Computed values

TlFe2O5 in No. 2 / r2SCAN+U (remark: the magnetic order is undecided) / energy by which FM order is favored over the best competing order -87.2 meV per magnetic atom
MgVIr2 in No. 225 / PBE / energy by which FM order is favored over the best competing order 4 meV per magnetic atom
MgFe2SiO6 in No. 2 / PBE / energy by which FM order is favored over the best competing order -367 meV per magnetic atom
LaCo in R-3m / r²SCAN / energy by which FM order is favored over the best competing order 22 meV per magnetic atom
LiFeF4 in Cmmm / r2SCAN+U / energy by which FM order is favored over the best competing order -4.9 meV per magnetic atom
WFeAl4 in No. 22 / r²SCAN / energy by which FM order is favored over the best competing order 131 meV per magnetic atom
TlNiO3 in R3 / r2SCAN+U+rVV10 / energy by which FM order is favored over the best competing order 21 meV per magnetic atom
MnFeAsO6 in No. 113 / r2SCAN+U / energy by which FM order is favored over the best competing order -45 meV per magnetic atom
Mn2NiGe in No. 123 / r²SCAN / energy by which FM order is favored over the best competing order -85 meV per magnetic atom
KFeO2 in Pna21 / r2SCAN+U / energy by which FM order is favored over the best competing order -315 meV per magnetic atom
V(OH)Br in No. 109 / r2SCAN+U / energy by which FM order is favored over the best competing order -25 meV per magnetic atom
LiTi3O5 in No. 8 / r²SCAN / energy by which FM order is favored over the best competing order -7 meV per magnetic atom